DFT results

Q: What does HSE06 ΔSCF on r²SCAN+rVV10 geometries give for a surface O atom (bonded to Si, and to Hf of the adsorbate; level with the adsorbate-free surface's top heavy atom) beside the adsorbed product of the step O-H* + HfCl4 → O-HfCl3* + HCl on Si(100)-(2×1) slab with one OH at the same end of every dimer in a row and one H at the opposite end (0.85 nm⁻² coverage) (remark: its lab check passed, but had no case like this; the product may have lower forms)?
A: The core-level O 1s binding energy (from the vacuum level of the adsorbate-free surface, calibrated to one measured line) is 535.48 eV.

Task: estimate the r²SCAN ΔSCF on r²SCAN+rVV10 geometries result for a surface O atom (bonded to H and 2 Al, and to Hf of the adsorbate; donating 2 H bonds to O; level with the adsorbate-free surface's top heavy atom; one of 3 alike) beside intact adsorbed HfCl4 on hydroxylated α-Al2O3(0001), with 15.3 bridging OH per nm² (coverage 0.73 per nm²) (remark: its lab check passed, but had no case like this).
Answer: core-level O 1s binding energy (from the vacuum level of the adsorbate-free surface, calibrated to one measured line) 536.15 eV, core-level O 1s binding-energy shift (relative to the substrate's own line) 1.91 eV, initial-state part of the O 1s shift (relative to the substrate's own line) 1.53 eV and final-state (screening) part of the O 1s shift (relative to the substrate's own line) 0.38 eV

Q: What does r²SCAN ΔSCF on r²SCAN+rVV10 geometries give for an O atom (bonded to C, and to Ir of the surface) of intact adsorbed acetic acid on pristine iridium (111) substrate (0.98 nm⁻² coverage)?
A: The core-level O 1s binding energy (from the Fermi level, calibrated to one measured line) is 532.14 eV.

Q: What does PBEsol ΔSCF on r²SCAN+rVV10 geometries give for an O atom (in C3H7Cl2HfO; bonded to C and Hf) of the adsorbed product of the step O-HfCl3* + iPrOH → O-HfCl2(OiPr)* + HCl (earlier: HfCl4 binds at O-H and loses Cl as HCl) on hydroxylated α-cristobalite SiO2(101) (single silanols, 4.9 OH/nm²) (0.61 nm⁻² coverage) (remark: its lab check passed, but had no case like this; the product may have lower forms)?
A: The core-level O 1s binding energy (from the vacuum level of the adsorbate-free surface, calibrated to one measured line) is 537.11 eV and the core-level O 1s binding-energy shift (relative to the substrate's own line) is -0.83 eV.

Task: estimate the r²SCAN ΔSCF on r²SCAN+rVV10 geometries result for a surface O atom (bonded to H and Ga; donating an H bond to O; level with the surface's top heavy atom) of amorphous InGaZnO4 bearing 6.9 OH groups per square nanometer (remark: its lab check passed, but had no case like this; one small patch, and a learned potential made the glass; the surface is metastable, as it has a lower form).
Answer: core-level O 1s binding energy (from the vacuum level, calibrated to one measured line) 536.09 eV, core-level O 1s binding-energy shift (relative to the substrate's own line) 1.55 eV, initial-state part of the O 1s shift (relative to the substrate's own line) -0.08 eV and final-state (screening) part of the O 1s shift (relative to the substrate's own line) 1.63 eV

Task: estimate the RPBE ΔSCF on r²SCAN+rVV10 geometries result for an O atom (bonded to C, and to Al of the surface; accepting an H bond from O) of intact adsorbed acetylacetone (enol) on pristine aluminum (111) substrate (0.91 nm⁻² coverage) (remark: its lab check passed, but had no case like this).
Answer: core-level O 1s binding energy (from the Fermi level, calibrated to one measured line) 531.36 eV

Task: estimate the RPBE ΔSCF on r²SCAN+rVV10 geometries result for a surface O atom (bonded to 3 Ti, and to Hf of the adsorbate; 0.2 Å above the adsorbate-free surface's top heavy atom) beside intact adsorbed HfBr4 on O-terminated TiN(111) (1 ML of O on the sites of the next N layer, with H on one third of the O atoms) (1.08 nm⁻² coverage) (remark: its lab check passed, but had no case like this; an idealized termination).
Answer: core-level O 1s binding energy (from the Fermi level, calibrated to one measured line) 531.22 eV

Task: estimate the PBEsol ΔSCF on r²SCAN geometries result for an O atom (bonded to 3 Al at 1.72 to 1.82 Å; 2.4 Å from the defect's centre; 3.5 Å into the amorphous Al2O3 from the electrode's outer plane) at an O vacancy (3.9 Å into the amorphous Al2O3 from the electrode's outer plane) in a stack of amorphous Al2O3 between Mo(110) electrodes with 6.2 more O per nm² (remark: atoms' shifts narrowly missed their lab check; one small model of the interface; the stack has a lower, rebuilt form; includes a wider rearrangement of the stack; the oxide's binding energies are probably too high).
Answer: core-level O 1s binding energy (from the Fermi level, calibrated to one measured line) 532.63 eV

Q: What does RPBE ΔSCF on r²SCAN+rVV10 geometries give for an O atom (bonded to Ru, and to 2 Ru of the surface; one of 2 alike) of intact adsorbed RuO4 on pristine ruthenium (0001) substrate (0.99 nm⁻² coverage) (remark: its lab check passed, but had no case like this; partly dissociated, with a bond stretched by over 18%; at best metastable, as a reacted form is lower)?
A: The core-level O 1s binding energy (from the Fermi level, calibrated to one measured line) is 529.75 eV.

Q: What does r²SCAN ΔSCF give for an O atom (bonded to 2 Al at 1.80 to 1.82 Å and 1 Ti at 1.91 Å; 2.5 Å from the defect's centre; 1.8 Å into the amorphous Al2O3 from the electrode's outer plane) at an O vacancy (1.9 Å into the amorphous Al2O3 from the electrode's outer plane) in a stack of amorphous Al2O3 between TiN(001) electrodes with 5.2 more O per nm² (remark: atoms' shifts narrowly missed their lab check; one small model of the interface; the stack has a lower, rebuilt form; the oxide's binding energies are probably too high)?
A: The core-level O 1s binding energy (from the Fermi level, calibrated to one measured line) is 530.55 eV.

Q: What does PBEsol ΔSCF on r²SCAN+rVV10 geometries give for a surface O atom (bonded to H and 2 Zn; accepting an H bond from O; 0.2 Å above the adsorbate-free surface's top heavy atom) beside the adsorbed product of the step O-H* + InMe3 → O-InMe2* + CH4 on hydroxylated wurtzite ZnO(0001) with a bridging OH density of 5.6 × 10¹⁴ cm⁻² (0.92 nm⁻² coverage) (remark: its lab check passed, but had no case like this; the slab has an unscreened polarization field; the slab's own field lowers the top's lines by roughly 0.2 eV against the substrate's; the product may have lower forms)?
A: The core-level O 1s binding energy (from the vacuum level of the adsorbate-free surface, calibrated to one measured line) is 534.55 eV and the core-level O 1s binding-energy shift (relative to the substrate's own line) is 1.02 eV.

Q: What does r²SCAN ΔSCF on r²SCAN+rVV10 geometries give for an O atom (in CHO2; bonded to C, and to Hf of the surface; one of 2 alike) of reacted HCOOH (split into CHO2 (on Hf) and H (on O)) on amorphous HfO2 with 6.7 OH per nm² (coverage 0.84 per nm²) (remark: its lab check passed, but had no case like this; one small patch, and a learned potential made the glass; other products may be lower)?
A: The core-level O 1s binding energy (from the vacuum level of the adsorbate-free surface, calibrated to one measured line) is 536.32 eV, the core-level O 1s binding-energy shift (relative to the substrate's own line) is 1.97 eV, the initial-state part of the O 1s shift (relative to the substrate's own line) is 0.90 eV and the final-state (screening) part of the O 1s shift (relative to the substrate's own line) is 1.07 eV.

Task: estimate the LAK ΔSCF on r²SCAN geometries result for an O atom (bonded to 3 Hf at 2.02 to 2.38 Å and 1 Ta at 2.20 Å; 2.1 Å into the monoclinic HfO2(001) from the electrode's outer plane) in a stack of TaC(001)/m-HfO2(001)/TaC(001) stack (remark: atoms' shifts narrowly missed their lab check; one small model of the interface; the oxide's binding energies are probably too high).
Answer: core-level O 1s binding energy (from the Fermi level, calibrated to one measured line) 531.41 eV

Task: estimate the PBEsol ΔSCF on r²SCAN geometries result for an O atom (bonded to 4 Al at 1.87 to 2.01 Å; 3.8 Å into the amorphous Al2O3 from the electrode's outer plane) in a stack of amorphous Al2O3 between TaN(001) electrodes with 4.8 more O per nm² (remark: atoms' shifts narrowly missed their lab check; one small model of the interface; the stack has a lower, rebuilt form; the oxide's binding energies are probably too high).
Answer: core-level O 1s binding energy (from the Fermi level, calibrated to one measured line) 533.44 eV

Task: estimate the r²SCAN ΔSCF on r²SCAN+rVV10 geometries result for a surface O atom (bonded to Zr, and to Zr of the adsorbate; accepting an H bond from O; 0.4 Å above the adsorbate-free surface's top heavy atom) beside the adsorbed product of the step O-Zr(NMe2)3* + O3 → O-Zr(NMe2)2(NMeCH2-OOOH)* (earlier: Zr(NMe2)4 binds at O-H and loses NMe2 as HNMe2) on hydroxylated monoclinic ZrO2(-111) surface (4.5 bridging OH/nm²) (0.75 nm⁻² coverage) (remark: its lab check passed, but had no case like this; the product may have lower forms).
Answer: core-level O 1s binding energy (from the vacuum level of the adsorbate-free surface, calibrated to one measured line) 534.44 eV, core-level O 1s binding-energy shift (relative to the substrate's own line) -0.23 eV, initial-state part of the O 1s shift (relative to the substrate's own line) -0.19 eV and final-state (screening) part of the O 1s shift (relative to the substrate's own line) -0.04 eV

Q: What does PBEsol ΔSCF on r²SCAN+rVV10 geometries give for an O atom (bonded to C and Zn; one of 4 alike) of gaseous bis(acetylacetonato)zinc (Zn(acac)2) (isolated molecule) (remark: its lab check passed, but lacked some of these elements)?
A: The core-level O 1s binding energy (from the vacuum level, calibrated to one measured line) is 537.26 eV and the core-level O 1s binding-energy shift (relative to O bonded to 2 H in gaseous H2O) is -2.64 eV.